DFT results

2H-MoS2 [P63/mmc], P on S's site next to a vacancy of Mo, 2H polytype, at the measured lattice, charge -3, C1 but nearly Cs symmetry, local vibrational mode: the 2nd highest of 2, in a phonon gap; DFT (r2SCAN) (remark: its lab check passed, but had no case like this; the structure may be metastable in r2SCAN); wave number within the harmonic approximation 275 cm⁻¹; harmonic LVM frequency with S-34 replacing one S-32 atom located 2.08 Å from the defect's P atom 273 cm⁻¹
dimerized silicon (100)-(2×1) with one Si–H bond per dimer atom, reaction Si-H* + Ta(OEt)5 → Si-Ta(OEt)4* + EtOH (ligand exchange on a hydrogen-ended surface), 1.18 nm² cell; r2SCAN+rVV10 (remark: crowded by its periodic images; its k-points omit Γ, so the gap may be too wide); calculated thin-slab band gap including surface states at the transition state 1.68 eV
bare (010) face of beta-Ga2O3, surface Ga atom (bonded to 3 O, and to O of the adsorbate; level with the adsorbate-free surface's top heavy atom; one of 2 alike) beside reacted H2O2 (split into O2 (on Ga) and 2 × H (on O)), coverage 0.73 per nm²; r2SCAN ΔSCF on r2SCAN+rVV10 geometries (remark: its lab check passed, but had no case like this; the surface is metastable, as it has a lower form; its calibration, in a metal, may not carry over; other products may be lower); BE(Ga 2p3/2) relative to E_vac of the surface prior to adsorption (single-line experimental calibration) 1123.41 eV
hydroxylated monoclinic HfO2(001), with 7.6 bridging OH per nm², then modified (added HCl: 5.7 per nm²), recoil ejection of Cl from the surface, kick along the outward normal to the Cl atom, which has no covalent bonds to the surface and is outermost, 1.06 nm² cell at 0 K; r2SCAN+rVV10 on r2SCAN geometries (remark: not checked against measurements; it's an ion on the surface but leaves neutral, so this includes moving an electron); energy cost of removing a neutral chlorine atom with all atomic positions fixed 5.63 eV
half-monolayer (2×1) phase of O in triply coordinated sites on Mo(110), surface O atom (bonded to 3 Mo, and to W of the adsorbate; level with the adsorbate-free surface's top heavy atom; one of 2 alike) beside reacted WCl5 (split into Cl4W (on Mo and O) and Cl (on Mo)), coverage 0.89 per nm²; r2SCAN on r2SCAN+rVV10 geometries (remark: other products may be lower); Bader charge on O in the ground state -1.17 e; O Bader charge (core-hole state, incl. hole charge) -0.80 e; peak-to-peak variation of the initial-state oxygen 1s shift among like atoms 0.28 eV
a regular As-As bond near the interface of Al2O3 on As-terminated GaAs(001), 1.5 Å into the GaAs from interface 2, the lower As-terminated (001) face of GaAs against Al2O3, at a site bonded to 1 Al + 1 As + 2 Ga, Fermi level at the VBM of GaAs; HISS (remark: one site in one model; a lower state of another sort isn't counted; not checked against measurements); formation energy relative to the as-built neutral site at charge 0 0.00 eV
amorphous SiO2 with 1.4 free OH per nm², one impact of a neutral 5 eV F atom, incident along the normal, on a line that passes 0.34 Å from O 0.6 Å below the top and 1.46 Å from Si 1.2 Å below the top, slab at 0 K; r2SCAN molecular dynamics (remark: not checked against measurements; one trajectory, not a mean; a learned potential made the glass); relaxed depth of the retained F under the host's uppermost atom, negative when above -0.3 Å; number of unrestored bonds in the slab between the remaining atoms, after relaxing 0.00; bond formation count in the slab between the remaining atoms, after relaxing 0.00
hydroxylated monoclinic ZrO2(-111), with 4.5 bridging OH per nm², N atom (bonded to 3 H, and to Zr of the surface; donating an H bond to O) of intact adsorbed NH3, coverage 0.75 per nm²; HSE06 ΔSCF on r2SCAN+rVV10 geometries (remark: its lab check passed, but had no case like this; a bond of the surface opens); BE(N 1s) relative to E_vac of the surface prior to adsorption (single-line experimental calibration) 404.40 eV
C-type yttrium(III) oxide, Co_Y, on the Y site with 6 O neighbours at a mean 2.28 Å, net spin 5 μB at charge +3 and 6 μB at charge +2; hybrid DFT (HSE06) (remark: the same atoms are lower as another defect; may be a broken-symmetry spin state; the spin is unsure; the host also self-traps holes; such energies were too low in their lab check); optical ionization energy (vertical) for hole detrapping from charge +3 1.47 eV
amorphous InGaZnO_x (In/Ga/Zn molar ratio 1/1/2), Zn atom (bonded to 5 O; 3.50 Å from the defect) at an O vacancy (charge +2; the missing O was bonded to 2 In and 2 Zn; nearest metals Zn at 1.8 Å, In at 2.3 Å, In at 2.3 Å, Zn at 2.8 Å and Ga at 3.3 Å); DFT (r2SCAN) (remark: such values missed their lab check; a learned potential made the glass); ⁶⁷Zn NMR quadrupolar coupling parameter C_Q -24.9 MHz; EFG asymmetry parameter η 0.83
hafnium zirconate [Pc, #7], Ti_Hf-H_i associate, polar orthorhombic phase, Hf and Zr in alternate (001) planes, charge -3, spin 1, about C1 symmetry, nucleus: Zr with 7 O at 2.07 to 2.34 Å, 3.4 Å from the atom with the most spin; hybrid DFT (HSE06); N↑ − N↓ in the atom's Voronoi cell 0.015 electrons; integrated s spin density inside the atomic PAW sphere 0.002 electrons; Nd↑ − Nd↓ in the atom's PAW sphere 0.011 electrons
O_i near the o-Hf0.5Zr0.5O2(100)/a-SiO2 interface, 1.2 Å into the amorphous SiO2 from interface 1, bonded to 1 O + 1 Si at charge +2, bonded to 1 Hf + 1 Si at charge -2; hybrid DFT (HSE06) (remark: one site in one model; includes a wider rearrangement of the stack; the defect moves or rebonds away from this site; its depth differs with its charge; this method missed its lab check); disproportionation energy U_eff for 2 D^q → D^(q+1) + D^(q−1), q = +1 1.12 eV; disproportionation energy U_eff for 2 D^q → D^(q+1) + D^(q−1), q = 0 0.96 eV
amorphous ternary oxide containing indium and gallium in a mole ratio of 1 to 5, Ga atom (bonded to 4 O; 3.60 Å from the defect) at an O vacancy holding one H (charge -1; as H on metal; the missing O was bonded to 1 In and 2 Ga; nearest metals Ga at 1.8 Å, In at 2.1 Å, Ga at 2.1 Å, Ga at 3.4 Å and Ga at 3.6 Å); HSE06 on r2SCAN geometries (remark: such values missed their lab check; a learned potential made the glass; metals trap two of the electrons, and in HSE06 such forms are almost never as stable as charge +1); nuclear quadrupole coupling constant C_Q of ⁷¹Ga 23.8 MHz
CHCHCHCHCH adspecies on the Al termination of NiAl(100); RPBE//rev-vdW-DF2 (remark: the same calculation in rev-vdW-DF2 missed its lab check); formation energy w.r.t. CH4(g) + H2(g) 5.43 eV
interstitial-type H defect near the boundary of non-crystalline Al2O3 on non-crystalline Si3N4, 2.4 Å into the amorphous Si3N4 from interface 2, bonded to 1 N at charge +1, bonded to 1 Si at charge -1; TASK (remark: one site in one model; shallow levels aren't counted; its depth differs with its charge); q(EF = E_VBM), a-Si3N4 1 e; q at EF = E_CBM of amorphous Si3N4 -1 e
V_O–2H complex near the interface of a-HfO2 on a-SiO2, 5.5 Å into the amorphous SiO2 from interface 1; TASK (remark: one site in one model; the passivant doesn't stay bonded at the defect; its depth differs with its charge; the same calculation in HSE06 missed its lab check); defect level (+4/+2) above EV of a-HfO2 0.22 eV; defect level (+2/0) above EV of a-HfO2 1.96 eV
amorphous ternary oxide containing indium and zinc in a mole ratio of 5 to 1, O atom (bonded to 3 In at 2.01 to 2.16 Å), defect-free, quenched sample 5; r2SCAN with semicore states (remark: such values missed their lab check; a learned potential made the glass); electric quadrupole coupling constant C_Q of the O-17 nucleus -2.95 MHz
rutile germanium oxide, As_Ge-V_Ge associate, charge -2, spin 1/2, about C1 symmetry, nucleus: O with 2 Ge at 1.77 Å, 2.78 Å from the atom with the most spin; r2SCAN on HSE06 geometries (remark: in a test radical the isotropic part was over 25% off the all-electron value); ¹⁷O hyperfine coupling (Axx + Ayy + Azz)/3 -8.31 MHz; anisotropic part b of the ¹⁷O hyperfine interaction (A∥ = a_iso + 2b) -5.19 MHz
otherwise clean InP(110) surface, reaction AsH2C(CH3)3(g) + CH3* → AsHC(CH3)3* + CH4(g) (exchange with a surface group; the molecule's H atom bonds to the surface group's C atom, and the rest of the molecule stays on the surface) at a surface In atom, a neighbouring P bears H, 1.47 nm² cell; r2SCAN+rVV10 (remark: not checked against measurements); energy of adsorption before reaction, with negative values for bound states -1.08 eV; overall reaction energy, from separated reactants to separated products -1.14 eV; reaction energy from separated reactants to adsorbed products, before desorption -1.39 eV; product desorption energy 0.25 eV
amorphous ternary oxide containing indium and gallium in a mole ratio of 3 to 1, O atom (bonded to 3 In and 1 Ga; 3.58 Å from the defect) at an O vacancy holding one H (charge -1; as H on metal; the missing O was bonded to 3 In and 1 Ga; nearest metals In at 1.9 Å, In at 2.0 Å, Ga at 2.1 Å, In at 2.7 Å and Ga at 3.7 Å); LAK on r2SCAN geometries (remark: such values missed their lab check; a learned potential made the glass; it may ionize in a larger cell; metals trap two of the electrons, and in HSE06 such forms are almost never as stable as charge +1); electric quadrupole coupling constant C_Q of the O-17 nucleus 1.57 MHz
alpha-aluminium oxide [R-3c, #167], N_O-Zn_Al associate, charge 0, spin 1, about C1 symmetry, nucleus: O with 4 Al at 1.85 to 2.03 Å, 2.7 Å from the atom with the most spin; hybrid DFT (HSE06); ¹⁷O hyperfine coupling (Axx + Ayy + Azz)/3 -5.60 MHz; anisotropic part b of the ¹⁷O hyperfine interaction (A∥ = a_iso + 2b) -3.79 MHz; e²qQ/h for ¹⁷O 2.21 MHz; EFG asymmetry parameter η 0.65; N↑ − N↓ in the atom's Voronoi cell 0.040 electrons; integrated s spin density inside the atomic PAW sphere 0.002 electrons
unsupported 6-cation-layer (001) slab cleaved from ferroelectric o-Hf0.5Zr0.5O2 (Pca21), polar axis c, Hf and Zr in alternate planes, 1×2 cell, with 2 × (OH⁻ added on the positive face and H⁺ added on the negative face), doped with 2 Nd for Hf and 1 O vacancy per 53 Å² cell, dopants in the outermost cation layer at the polarization's positive face; PBEsol on r2SCAN+rVV10 geometries (remark: not checked against measurements; includes a lasting rearrangement of the host; sensitive to the arrangement of H); vacuum-level step change ΔΔE_vac (doped minus undoped, positive minus negative side of the polarisation) -0.35 eV
amorphous ternary oxide containing indium and zinc in a mole ratio of 2 to 1, O atom (bonded to 3 In and 1 Zn; 3.04 Å from the defect) at an O vacancy with one H 2.8 Å away (charge -1; as H on metal; the missing O was bonded to 3 In; the metals nearest to the vacant site are In at 1.4 Å, Zn at 2.0 Å, Zn at 2.4 Å, In at 2.5 Å and Zn at 3.2 Å); HSE06 on r2SCAN geometries (remark: such values missed their lab check; a learned potential made the glass; the structure isn't a minimum in HSE06; it may ionize in a larger cell; metals trap two of the electrons, and in HSE06 such forms are almost never as stable as charge +1; the sign means little, as η is near 1); electric quadrupole coupling constant C_Q of the O-17 nucleus -3.28 MHz
surface-hydroxylated anatase TiO2(001) (4.7 OH_t/nm²), surface Ti atom (bonded to 5 O, and to N of the adsorbate; 1.5 Å below the adsorbate-free surface's top heavy atom; one of 2 alike) beside the adsorbed product of the step O-H* + Zr(NMe2)4 → O-Zr(NMe2)3* + HNMe2, coverage 0.78 per nm²; r2SCAN ΔSCF on r2SCAN+rVV10 geometries (remark: its lab check passed, but had no case like this; the real surface's full reconstruction is left out; the product may have lower forms; less sure, as electrons probably drifted into a level that the hole pulls down; less sure for a transition metal in a compound); ΔBE(Ti 2p3/2) vs. the substrate peak -0.38 eV; final-state (screening) contribution to the Ti 2p3/2 binding energy shift from the substrate line -0.09 eV